1. ZnBeGe2N4 [Pc], carriers: holes: HSE06 with spin-orbit coupling where it matters, at 300 K density of states effective mass of holes calculated with the HSE06 hybrid functional 1.41 m_e
2. V3Te4Se2 [C2/m]: r²SCAN+rVV10 exfoliation energy (E_exf) 27.3 meV/Å^2, exfoliation energy E_exf (dispersion term omitted) 9.18 meV/Å^2
3. Sn5Te6 [R-3m]: HSE density ρ 6.34 g/cm³, E_hull (compound itself excluded from the hull) 12 meV atom⁻¹
4. (001) LaPr3 surface [I4/mmm]: r²SCAN E_surf 0.8 J/m^2
5. ZrAsTe [Immm]: r²SCAN+rVV10 calculated band gap Eg 0.0 eV
6. Y2CuSb4 [C2/m]: r²SCAN+rVV10 density ρ 7.00 g/cm³, E_hull (compound itself excluded from the hull) 21 meV atom⁻¹, atomization energy per atom 4.22 eV atom⁻¹, D(EF) 0.27 per eV per atom
7. Na15Ge4 [I-43d]: r²SCAN density ρ 2.12 g/cm³, E_hull (compound itself excluded from the hull) 2 meV atom⁻¹, atomization energy per atom 1.75 eV atom⁻¹, D(EF) 0.47 per eV per atom
8. GdSc2N3 [P-3m1]: r²SCAN (remark: the magnetic order is undecided) largest atom-resolved magnetic moment 6.89 μB, saturation magnetic polarisation Js 1.07 T, unsigned degree of spin polarisation at EF 100 %, FM stabilisation energy against the most favourable competing order 1 meV per magnetic atom
9. Mg2O(SO4) [C2/m], (101) face: r²SCAN E_surf 0.7 J/m^2
10. NiAs-type magnesium telluride [P6_3/mmc], Cl atom occupying a Te lattice site (Cl_Te): a hydrogen-like model (on r²SCAN+rVV10's band mass) (remark: a hydrogen-like estimate) donor energy level below the bottom of the conduction band 0.01 eV, trap depth of the deepest defect level, relative to the nearest band edge 0.01 eV
11. B19 MoIr [Pmma], isolated Sr impurity: r²SCAN solution energy of Sr on the Mo site 4.25 eV, E_sol(Sr_Mo) at the solubility limit 4.57 eV, misfit volume of substitutional strontium on the molybdenum sublattice 10.7 Å3
12. Mg3SeS2 [Cc]: r²SCAN+rVV10 density ρ 2.54 g/cm³, E_hull (compound itself excluded from the hull) 48 meV atom⁻¹, atomization energy per atom 3.95 eV atom⁻¹
13. CuGa5S8 [F-43m]: r²SCAN ε_elec from r2SCAN 8.22
14. Mg8NiSc15O32 [C2/m]: PBE0 atomic volume 12 Å³ per atom
15. arsenopyrite-type RuSbTe [P21/c]: r²SCAN+rVV10 density ρ 8.72 g/cm³, E_hull (compound itself excluded from the hull) -35 meV atom⁻¹, atomization energy per atom 4.36 eV atom⁻¹; vs experimental value: density = 8.87 g/cm³ (arsenopyrite type, 298 K, X-ray density)
16. Mg8FeIn7F40 [C2]: r²SCAN atomic volume 13 Å³ per atom